First-principles data

PBEsol on r²SCAN+rVV10 geometries gives the SrIrO3(001)/wz-GaN(0001)/SrIrO3(001) heterostructure in short circuit with IrO2 electrode termination at both interfaces (8-cation-layer film, cubic perovskite SrIrO3 coherently strained to the film, monodomain) (remark: not checked against measurements; an electrode reconstructed; an interface reacted; sensitive to spin) an out-of-plane electric field in the film (negative if it opposes the polarization) of -0.9 MV/cm.
r²SCAN+rVV10//rev-vdW-DF2 predicts that the surface reaction O2(ad) → 2 O(ad) on Ru(0001) with coadsorbed CH3 (5.9 nm⁻²) (A = 1.02 nm²) (remark: the same calculation in rev-vdW-DF2 missed its lab check on clean surfaces' barriers; any barrier to entering the layer is left out) has an energy of the transition state relative to the gas-phase reactant of -2.08 eV.
RPBE gives the C–vacancy complex (C_i–V_Ti) in orthorhombic TiSi2 in Cmcm (in a hole beside the vacant site) (remark: not checked against measurements) a formation energy relative to that of another arrangement of the same pair of -0.08 eV, a formation energy relative to that of C's most stable site (extreme Ti-rich limit, where a native defect costs no energy) of 2.51 eV, a formation energy relative to that of C's most stable site (extreme Si-rich limit, where a native defect costs no energy) of 0.00 eV and a formation energy relative to that of C's most stable site (chemical potentials midway between their two extremes) of 0.87 eV.
PBEsol on r²SCAN+rVV10 geometries predicts that perovskite CaTiO3 with 4 Sr for Ca and 4 Zr for Ti in 8 formula units (one quasi-random cell, stress-free, space group P1, pseudocubic axes a ≤ b ≤ c) (remark: not checked against measurements) has a mean Born effective charge of Ca along a of 2.55 e, a mean Born effective charge of Ca along b of 2.55 e, a mean Born effective charge of Ca along c of 2.44 e, a mean Born effective charge of Sr along a of 2.46 e, a mean Born effective charge of Sr along b of 2.49 e and a mean Born effective charge of Sr along c of 2.64 e.
rev-vdW-DF2//r²SCAN+rVV10 predicts that the reaction O-H* + Pt(MeCp)Me3 → O-Pt(MeCp)Me2* + CH4 (first ligand exchange) on hydroxylated α-Al2O3(0001), with 15.3 bridging OH per nm² (simulation cell of area 1.37 nm²) (remark: r2SCAN+rVV10 missed its lab check on barriers) has an activation barrier (from the adsorbed state) of 2.11 eV, a transition-state energy (relative to the separated reactants) of 1.43 eV, a reverse barrier (from the adsorbed products) of 1.85 eV and an overall barrier (largest rise from any state to a later one, desorption included) of 2.11 eV.
binary-encounter-Bethe (BEB) theory on G0W0 levels//ωB97X-D3(BJ) gives gaseous In(NCO)2 (name: bis(isocyanato)indium) (remark: not checked against measurements) an electron-impact ionization rate coefficient (Maxwellian electrons, kT = 2 eV) of 2.5e-16 m³/s, an electron-impact ionization rate coefficient (Maxwellian electrons, kT = 3 eV) of 2.1e-15 m³/s, an electron-impact ionization rate coefficient (Maxwellian electrons, kT = 5 eV) of 1.4e-14 m³/s and an electron-impact ionization rate coefficient (Maxwellian electrons, kT = 10 eV) of 8e-14 m³/s.
HSE06+D3(BJ) predicts that a vacant O site near the amorphous HfO2/monolayer MoS2 interface (5.0 Å deep in the a-HfO2 layer measured from interface 2, bonded to 3 Hf) (remark: one site in one model; one charge is only metastable; the defect moves or rebonds away from this site; not converged with the cell's size; a lower structure may be missing; this method missed its lab check; includes rebonding) has a vertical level above valence band of monolayer MoS2 (charge +1 to +2) of 0.99 eV and a mass-weighted displacement ΔQ between the charge states (+2/+1) of 17.9 amu^½ Å.
r²SCAN+rVV10 gives BF3 on clean AlN(10-10) (molecular adsorption, coverage 1.08 nm⁻²) (remark: at best metastable, as a reacted form is lower in r2SCAN+rVV10; a bond of the surface opens) a deformation energy of the surface of 1.79 eV, a deformation energy of the adsorbate of 2.87 eV, an interaction energy of the deformed adsorbate and surface of -5.22 eV, a nonlocal dispersion term of the adsorption energy of -0.21 eV, a zero-point energy change on adsorption of 0.02 eV and a highest harmonic wavenumber of the adsorbate of 1284 cm-1.
LAK on r²SCAN geometries gives an O atom (bonded to 2 In and 1 Ga; 2.70 Å from the defect) at interstitial H (charge -1; as a hydroxyl; nearest metals Ga at 2.4 Å, In at 2.5 Å, In at 2.7 Å, In at 2.9 Å and In at 3.0 Å) in amorphous indium gallium oxide with an atomic In:Ga ratio of 2:1 (remark: such values missed their lab check; a learned potential made the glass; the structure isn't a minimum in HSE06; it may ionize in a larger cell; metals trap two of the electrons, and in HSE06 such forms are almost never as stable as charge +1) a quadrupole coupling C_Q of ¹⁷O of 4.03 MHz.
PBEsol (partly with r²SCAN force constants) + T-matrix and Boltzmann transport gives a vacancy on the Te sublattice of ZnTe (1E20 defects/cc, defect charge +2, free-carrier scattering off) (remark: the same calculation in r2SCAN missed its lab check on dopants that give free carriers; the defect's scattering is probably a little low; a lower structure may have been missed; this charge state may not be the stable one) a lattice thermal conductivity at 300 K (free paths limited by boundaries to 20 nm) of 1.92 W/(m K), a lattice thermal conductivity at 300 K (free paths limited by boundaries to 100 nm) of 3.15 W/(m K) and a lattice thermal conductivity at 300 K (free paths limited by boundaries to 1000 nm) of 4.89 W/(m K).
DD-r²SCAN predicts that the Mg–Zr complex (Mg_Hf–Zr_Hf) in orthorhombic HfO2 in Pca2_1 (lowest-energy structure taken separately for each charge) (remark: its two charges lie on unlike sites or axes; not checked against measurements) has a transition level above valence band (0/-2) of 1.69 eV, a pressure coefficient of the transition level's height above the valence band (0/-2) of 0 meV/GPa and a pressure coefficient of the transition level's depth below the conduction band (0/-2) of 11 meV/GPa.
r²SCAN predicts that nickel interstitial in amorphous SiOCN with 11% hydrogen (q = -1, ensemble mean over amorphous models, lowest-energy site in each) (remark: this method missed its lab check; the glass is a bond-switching model) has a distance from Ni to its nearest atom of 1.84 Å.
PBEsol on HSE06 geometries gives the F–Mg complex (F_O–Mg_Zr) in m-ZrO2 (charge 0, spin 1/2, on the O site with 3 Zr at a mean 2.09 Å, about C1 symmetry, nucleus: Zr with 7 O at 2.05 to 2.25 Å, 2.25 Å from the atom with the most spin) (remark: this charge is never the stable one; the isotropic part lacks core polarization) an axial ⁹¹Zr hyperfine coupling b (A∥ = a + 2b) of 0.19 MHz.
PBEsol on HSE06 geometries predicts that the Au–Fe complex (Au_Si–Fe_i) in Si (charge -1, spin 2, about Cs symmetry, nucleus: Si with 3 Si at 2.34 to 2.39 Å, 1 Au at 2.44 Å and 1 Fe at 2.63 Å, 2.63 Å from the atom with the most spin, mean of 2 alike) (remark: the ground state is unsure; another electronic state than HSE06's; not a gapped ground state in this method; the isotropic part lacks core polarization) has an isotropic ²⁹Si hyperfine coupling a of -9.56 MHz and an axial ²⁹Si hyperfine coupling b (A∥ = a + 2b) of -3.77 MHz.
r²SCAN+rVV10 gives Nb substituting for Ge in triclinic ordered GeSe0.25S0.75 in P-1 (chemically ordered alloy, 2i site, 3 S neighbors, mean bond length 2.44 Å) a distance from the Nb atom to its nearest neighbour, S (charge +2) of 2.48 Å, a displacement of the Nb atom from the lattice site (charge +2) of 0.45 Å, a distance from the Nb atom to its nearest neighbour, S (charge +1) of 2.50 Å, a displacement of the Nb atom from the lattice site (charge +1) of 0.54 Å, a distance from the Nb atom to its nearest neighbour, S (charge 0) of 2.53 Å and a displacement of the Nb atom from the lattice site (charge 0) of 0.78 Å.
r²SCAN + transition-state theory gives Cl on O's site in amorphous InGaZnO4 (cooled at 3 K/ps) (mean over sites) (remark: a learned potential made the glass; not checked against measurements; a lower hop is often missed; one hop doesn't show how mobile it is) a log10 of the lowest-barrier hop's rate per second (charge +1, Cl moves to another place, at 100 °C) of -15.2, a log10 of the lowest-barrier hop's rate per second (charge +1, Cl moves to another place, at 250 °C) of -7.0 and a log10 of the lowest-barrier hop's rate per second (charge +1, Cl moves to another place, at 400 °C) of -2.5.
optB88-vdW on rev-vdW-DF2 geometries gives an ordered monolayer of the carboxylic acid C5H10O2 (R-COOH → RCOO* + ½ H2, R = butyl) on pristine Re(0001) (grafting density 5.08 molecules/nm², 1 per simulation cell) (remark: not checked against measurements) a reaction energy per molecule (from the uncoated surface and the gas, negative if favourable) of -1.95 eV.
LAK on r²SCAN geometries predicts that an O atom (bonded to 4 Zn; 3.66 Å from the defect) at an O vacancy holding two H (charge +2; as one H on metal and a hydroxyl; the missing O was bonded to 1 In and 3 Zn; nearest metals In at 1.9 Å, Zn at 2.2 Å, Zn at 2.2 Å, Zn at 2.3 Å and In at 3.3 Å) in amorphous indium zinc oxide with an atomic In:Zn ratio of 1:3 (remark: such values missed their lab check; a learned potential made the glass) has a quadrupole coupling C_Q of ¹⁷O of 1.44 MHz.
HISS gives the Ti–vacancy complex (Ti_In–V_In) in bixbyite In2O3 in Ia-3 (on In bonded to 6 O at 2.18 Å on average and In bonded to 6 O at 2.19 Å on average, magnetization 1 μB per cell at charge -1 and 0 μB per cell at charge -2, not the lowest-energy form at charge -1) (remark: one charge is never the lowest (negative U); this method missed its lab check) a transition level above valence band (-1/-2) of 1.99 eV and a transition level below conduction band (-1/-2) of 1.55 eV.
r²SCAN molecular dynamics predicts that the Si PKA in hexagonal SiC in P6_3mc (polytype 4H, site: one of the inequivalent positions, coordination: 4 C, cell: 192 atoms at 0 K, recoil direction: [1 -0.61 -0.39 0.7], angle to bonded-neighbor direction: 33°, impact parameter: 0.7 Å to Si lying 3.0 Å ahead) has a greatest kinetic energy of any other atom (after a recoil of 88.7 eV) of 24.0 eV.
r²SCAN gives an interstitial Mg atom in cubic HfC in Fm-3m (remark: not checked against measurements) a solution energy (against bulk Mg) of 7.69 eV.
PBEsol + SOC + Landauer transport gives N solute at the Σ9 (114)[1-10] STGB in fcc Ir (solute in interstitial positions, 3.19 per nm² of boundary area) (remark: the same calculation in r2SCAN missed its lab check on pure metals' clean boundaries; a lower structure may exist; may not be converged) a specific resistance added to the clean boundary's of 0.057 fΩ m², a specific resistance of 0.641 fΩ m², a mean electron reflection probability of 55.5 % and a Landauer conductance per area of 0.8665 ×10¹⁵ S/m².
HSE gives the P–vacancy complex (P_N–V_N) in GaN (total magnetic moment 1 μB for q = +2 and 0 μB for q = +1) (remark: one charge is never the lowest (negative U); such barriers missed their lab check, and real ones can be far lower) a classical capture barrier from the configuration-coordinate curves (electron capture at charge +2) of 1.11 eV, a Marcus capture barrier (electron capture at charge +2) of 1.37 eV, a classical capture barrier from the configuration-coordinate curves (hole capture at charge +1) of 0.04 eV and a Marcus capture barrier (hole capture at charge +1) of 0.05 eV.
harmonic transition-state theory on RPBE//rev-vdW-DF2 predicts that Al(C2H5)3* → Al(C2H5)2* + C2H5* on Al-terminated θ-CuAl2(001) with 6.2 preadsorbed I atoms per nm² (A = 1.46 nm²) (remark: may be too fast, as any rise to the separated fragments isn't counted) has a log10 of the reaction probability per collision from the gas (300 °C, if the layer doesn't block it) of -26.7.